{"formula": "Sr2Ca2PBiO", "sg": "I4mm", "xc": "SevenNet-0+D3(BJ) (machine-learned potential)", "elastic constant C44 [GPa]": 17.45, "Poisson's ratio (Hill average)": 0.305, "longitudinal speed of sound in a polycrystal [km/s]": 4.066, "transverse speed of sound in a polycrystal [km/s]": 2.153, "elastic Debye temperature [K]": 242.3}
{"formula": "CoMn3V2Ge2", "sg": "R3m", "xc": "PBEsol", "elastic constant C44 [GPa]": 119.4, "Poisson's ratio (Hill average)": 0.290, "longitudinal speed of sound in a polycrystal [km/s]": 6.974, "transverse speed of sound in a polycrystal [km/s]": 3.794, "elastic Debye temperature [K]": 560.1}
{"formula": "SnPt2Si2", "sg": "P63/mmc", "xc": "MACE-MPA-0 (machine-learned potential)", "elastic constant C44 [GPa]": 50.95, "Poisson's ratio (Hill average)": 0.377, "longitudinal speed of sound in a polycrystal [km/s]": 4.342, "transverse speed of sound in a polycrystal [km/s]": 1.929, "elastic Debye temperature [K]": 248.0}
{"formula": "Ni2Pt2Co3Ru3", "sg": "P4mm", "xc": "MACE-MPA-0 (machine-learned potential)", "elastic constant C44 [GPa]": 139.6, "Poisson's ratio (Hill average)": 0.295, "longitudinal speed of sound in a polycrystal [km/s]": 5.514, "transverse speed of sound in a polycrystal [km/s]": 2.974, "elastic Debye temperature [K]": 422.3}
{"formula": "Heusler InCo2Fe", "xc": "HSE06", "elastic constant C44 [GPa]": 90.30, "largest spin moment on one atom [μB]": 3.375, "Poisson's ratio (Hill average)": 0.241, "longitudinal speed of sound in a polycrystal [km/s]": 4.908, "transverse speed of sound in a polycrystal [km/s]": 2.868, "elastic Debye temperature [K]": 390.0}
{"formula": "AlGaFe", "sg": "I4mm", "xc": "PET-OMat-S (machine-learned potential)", "elastic constant C44 [GPa]": 130.0, "Poisson's ratio (Hill average)": 0.262, "longitudinal speed of sound in a polycrystal [km/s]": 5.876, "transverse speed of sound in a polycrystal [km/s]": 3.337, "elastic Debye temperature [K]": 469.7}
{"formula": "ZnHgSSe", "sg": "R3m", "xc": "PET-MAD-S 1.6 (machine-learned potential)", "elastic constant C44 [GPa]": 19.03, "Poisson's ratio (Hill average)": 0.341, "longitudinal speed of sound in a polycrystal [km/s]": 3.629, "transverse speed of sound in a polycrystal [km/s]": 1.784, "elastic Debye temperature [K]": 205.8}
{"formula": "full-Heusler GaFeCo2", "xc": "HSEsol", "elastic constant C44 [GPa]": 57.68, "largest spin moment on one atom [μB]": 3.178, "Poisson's ratio (Hill average)": 0.316, "longitudinal speed of sound in a polycrystal [km/s]": 4.898, "transverse speed of sound in a polycrystal [km/s]": 2.539, "elastic Debye temperature [K]": 377.0}